DFT results

HSE12 predicts that AlCuV [I4mm, No. 107] has a density of states within about 0.4 eV of the Fermi level of 0.350 states/eV per atom.